Computed values

Within r²SCAN, Ti2BiAs (space group P63/mmc, No. 194) is found to have an average volume of titanium atoms by Bader partitioning of 11.3 Å3, an average volume of bismuth atoms by Bader partitioning of 31.8 Å3 and an average volume of arsenic atoms by Bader partitioning of 25.2 Å3.
Within r²SCAN+rVV10, C28H30N4O2S2 (space group P-1, No. 2) is found to have an average volume of carbon atoms by Bader partitioning of 9.6 Å3, an average volume of hydrogen atoms by Bader partitioning of 6.2 Å3, an average volume of oxygen atoms by Bader partitioning of 16.6 Å3, an average volume of nitrogen atoms by Bader partitioning of 12.0 Å3 and an average volume of sulfur atoms by Bader partitioning of 32.4 Å3.
Within r²SCAN, Mg5Zn2Al (space group P63/mmc, No. 194) is found to have an average volume of magnesium atoms by Bader partitioning of 8.7 Å3, an average volume of zinc atoms by Bader partitioning of 42.2 Å3 and an average volume of aluminum atoms by Bader partitioning of 36.4 Å3.
Nb4NiRh4 (space group I4/mmm) was studied in r²SCAN, where its average volume of niobium atoms by Bader partitioning equals 14.3 Å3, its average volume of nickel atoms by Bader partitioning equals 11.8 Å3 and its average volume of rhodium atoms by Bader partitioning equals 16.8 Å3.
Within r²SCAN, Y2PtAu3Al4 (space group P-4m2) is found to have an average volume of yttrium atoms by Bader partitioning of 16.2 Å3, an average volume of platinum atoms by Bader partitioning of 28.6 Å3, an average volume of gold atoms by Bader partitioning of 33.0 Å3 and an average volume of aluminum atoms by Bader partitioning of 7.9 Å3.
Au(AsF6)F (space group P21/c) was studied in r²SCAN+rVV10, where its average volume of gold atoms by Bader partitioning equals 18.8 Å3, its average volume of arsenic atoms by Bader partitioning equals 5.1 Å3 and its average volume of fluorine atoms by Bader partitioning equals 13.8 Å3.
CaIrAs (space group Cmcm, No. 63) was studied in r²SCAN, where its average volume of calcium atoms by Bader partitioning equals 13.0 Å3, its average volume of iridium atoms by Bader partitioning equals 22.2 Å3 and its average volume of arsenic atoms by Bader partitioning equals 21.7 Å3.
Sc5AuAl4 (space group P4/mmm, No. 123) was studied in r²SCAN, where its average volume of scandium atoms by Bader partitioning equals 12.3 Å3, its average volume of gold atoms by Bader partitioning equals 28.4 Å3 and its average volume of aluminum atoms by Bader partitioning equals 25.8 Å3.
Within r²SCAN+rVV10, Ba3Ta2S7 (space group Cmmm, No. 65) is found to have an average volume of barium atoms by Bader partitioning of 26.5 Å3, an average volume of tantalum atoms by Bader partitioning of 12.1 Å3 and an average volume of sulfur atoms by Bader partitioning of 26.3 Å3.
Pu2ClF6 (space group Immm) was studied in r²SCAN+U, where its average volume of plutonium atoms by Bader partitioning equals 16.1 Å3, its average volume of chlorine atoms by Bader partitioning equals 27.8 Å3 and its average volume of fluorine atoms by Bader partitioning equals 12.9 Å3.
CaYAl6 (space group Pmm2, No. 25) was studied in r²SCAN, where its average volume of calcium atoms by Bader partitioning equals 14.1 Å3, its average volume of yttrium atoms by Bader partitioning equals 17.4 Å3 and its average volume of aluminum atoms by Bader partitioning equals 21.8 Å3.
Within r²SCAN, BaSr4Au2 (space group P21/m, No. 11) is found to have an average volume of barium atoms by Bader partitioning of 44.1 Å3, an average volume of strontium atoms by Bader partitioning of 32.9 Å3 and an average volume of gold atoms by Bader partitioning of 56.6 Å3.
Ca2IrAgN (space group P4/mmm, No. 123) was studied in r²SCAN, where its average volume of calcium atoms by Bader partitioning equals 13.4 Å3, its average volume of iridium atoms by Bader partitioning equals 26.6 Å3, its average volume of silver atoms by Bader partitioning equals 30.7 Å3 and its average volume of nitrogen atoms by Bader partitioning equals 12.1 Å3.
ScZr3Zn8 (space group P3m1, No. 156) was studied in r²SCAN, where its average volume of scandium atoms by Bader partitioning equals 12.3 Å3, its average volume of zirconium atoms by Bader partitioning equals 17.3 Å3 and its average volume of zinc atoms by Bader partitioning equals 16.9 Å3.
Ca5Mg4In4 (space group I4/m, No. 87) was studied in r²SCAN, where its average volume of calcium atoms by Bader partitioning equals 18.5 Å3, its average volume of magnesium atoms by Bader partitioning equals 12.4 Å3 and its average volume of indium atoms by Bader partitioning equals 57.9 Å3.
BaMnFeAs2 (space group I-4m2, No. 119) was studied in r²SCAN, where its average volume of barium atoms by Bader partitioning equals 27.0 Å3, its average volume of manganese atoms by Bader partitioning equals 13.4 Å3, its average volume of iron atoms by Bader partitioning equals 14.1 Å3 and its average volume of arsenic atoms by Bader partitioning equals 28.6 Å3.